formula, symmetry, system, functional, remark, mean density of states in a window of roughly ±0.4 eV centred on E_F [states/eV per atom]
Ba2 F5, Ibam, "S on the F site (SF) (site 2 of 3), 1 of 20 replaced", r2SCAN+SOC, "doubtful: the average over energy may be far from the value at the Fermi level itself, and can even change the other way", 0.118
Pd1 Pt3 Sb4 Sr2, P-4m2, -, GGA-PBEsol, -, 0.474
Mg2 Pd2 Pt3, C2/m, "Cu on the Pt site (CuPt) (next to 3 Mg, 5 Pd and 4 Pt), 1 of 12 replaced", HSE, -, 0.371
Se1 Ta2, P4/nmm, "Ag on the Ta site (AgTa) (13-fold site), 1 of 16 replaced", r2SCAN+rVV10, -, 0.438
Sc5 Si3, P63/mcm, "Ca on the Sc site (CaSc) (8-fold site), 1 of 30 replaced", HSEsol, -, 0.417
In6 Zr1, Fm-3m, "neutral In-on-Zr antisite defect (InZr), supercell size: 28 atoms", r²SCAN, -, 0.478
TiPt3Se8, P-3m1, "neutral Pt vacancy (site 2 of 2), 36-atom cell", HSE06+D3(BJ), -, 0.142
Mg2NbRh4In, P4/mmm, -, SG4, -, 0.334
Cu2 S5 Sb2, -, "Sn on the Sb site (SnSb) in a sheet, 1 of 8 replaced", HSE, "doubtful: the cells may differ in a second way, such as a distortion that only some of them made, so their differences needn't come from the stated change", 0.270
LaY5Sb6, C2/m, -, WC, -, 0.171
Bi1 Ti6 Zn1, Pm-3, "Ge on the Bi site (GeBi), 1 of 4 replaced", AM05, -, 1.384
In3 Pt2, P-3m1, "Ta on the In site (TaIn) (6-fold site), 1 of 18 replaced", GGA-PBEsol, -, 0.318
Hf8 Si1, I4/mmm, "Zr on the Hf site (ZrHf) (next to 10 Hf and 2 Si), 1 of 24 replaced", r2SCAN+SOC, -, 0.952
Ag2 Ca3 Ga1, P4/mmm, "La on the Ca site (LaCa) (next to 8 Ag), 16.7% La substitution", LDA, -, 0.622
Bi3 S3 Se1, P21/m, -, HSEsol, doubtful, 0.193
Au1 Pt1, P63/mmc, "(10-10) face, 14.5-Å-thick slab", GGA-PBEsol, -, 0.718